Compound	Symmetry	System	Theory	Remark	Computed band gap [eV]	measured
trigonal selenium	P3_221, No. 154	(0001) in-plane biaxial strain of +1.6%, no out-of-plane cell relaxation	optB88-vdW	-	0.63	unstrained Se (gray, helical chains, P3121): band gap = 1.84 eV
zincblende magnesium selenide	-	-	DFT-PBEsol	-	2.39	band gap = 4.05 eV (zinc blende, 300 K)
ScGaAl4N6	Cm	-	PBE0	-	5.66	-
SrHfO3 (strontium hafnate)	P6_3/mmc, No. 194	same cell size and shape as SrTiO3	RPBE	-	3.44	unstrained SrHfO3 (cubic perovskite, Pm-3m): band gap = 6.1 eV
SnO2 (tin dioxide)	C2, No. 5	-1% (001) biaxial strain	PBE0@PBE	-	4.74	SnO2 (P42/mnm): band gap = 3.5 eV (n-type electrode)
Sb2S3 (antimony trisulfide)	-	free-standing 2D crystal, same cell size and shape as Sb2Se3	HSE06@PBE	-	1.50	-
Mn2Sr2O5	Pbam, No. 55	-0.75% (010) biaxial strain	PBE+U	not the ground state	0.24	-
TiNb2TaC4	P2/m	+4.5% uniaxial strain along [100]	LAK	-	0.00	-
Nb2V2HfN5	R3m, No. 160	-	DFT-PBEsol	-	0.00	-
GaSc4YN6	Cmmm, No. 65	+1.6% (010) biaxial strain	DFT-r2SCAN	-	0.63	-
Ru2PtNiGe4	Pm	-0.8% biaxial strain in the (001) plane	AM05	-	0.00	-
Fe3CoNi8	P2/m	+2.25% uniaxial strain along [001], other dimensions held	DFT-PBE	-	0.00	-
RuTiO4	Pmn2_1, No. 31	-	DFT-PBEsol	-	0.00	-
Bi3SbS6	-	free-standing 2D crystal	DFT-HSE06	-	1.43	-
NbTi6Sc	P-6m2, No. 187	-	DFT-PBE	-	0.00	-
FeCo	P-6m2, No. 187	-1% [0001] uniaxial strain	DFT-PBE	doubtful	0.00	unstrained FeCo (phase not stated): band gap = 0 eV (metallic, no gap)
Au4NBr	I-4m2, No. 119	same cell size and shape as Au4NCl	WC	-	0.00	-
MoTiC2	R-3m, No. 166	+2.4% [0001] uniaxial strain	DFT-PBE	-	0.00	-
Li3AgH8N4	I-4, No. 82	-	DFT (LDA)	-	1.71	-
beta-tridymite silica	P6_3/mmc, No. 194	-0.8% (10-10) biaxial strain	HSE06@PBE	-	7.21	unstrained SiO2 (quartz, P3121): band gap = 9.3 eV (single crystal, 298 K, indirect)
ordered ZrS1.5Se0.5	P3m1, No. 156	-	DFT (LDA)	-	0.36	-
LiCl	P63mc	+1.5% shear strain between [0001] and [11-20]	DFT-r2SCAN	-	6.64	unstrained LiCl (rock salt, Fm-3m): band gap = 9.4 eV (mostly low-temperature values)
ordered Hf0.25Zr0.75S2	P-42m, No. 111	at a pressure of 6 GPa	GFN1-xTB (tight binding)	-	0.54	-
PC2N	P222_1, No. 17	-	DFT (LDA)	-	0.00	-
HfGe3O8	Cmmm, No. 65	-	HSE06@PBE	-	3.75	-
TiMo2ReS8	P3m1	-	DFT-PBEsol	-	0.00	-
ordered Hf0.25Zr0.75O2	I-42m, No. 121	at a pressure of 6 GPa	DFT-PBE	-	4.23	-
ScAlCO	P63mc	-	DFT-PBEsol	-	1.17	-
Sn3SiC2	P3m1	at 3 GPa	DFT-r2SCAN	-	0.00	-
zincblende tin carbide	-	-	DFT-PBE	-	0.62	-
cubic hafnium oxide	-	-	GW (G₀W₀@PBE)	-	5.08	HfO2 (monoclinic, P21/c): band gap = 5.7 eV
CaTiO3 (calcium titanate)	P4mm, No. 99	same cell size and shape as PbTiO3	GW (G₀W₀@PBE)	-	4.02	unstrained CaTiO3 (Pnma): band gap = 3.62 eV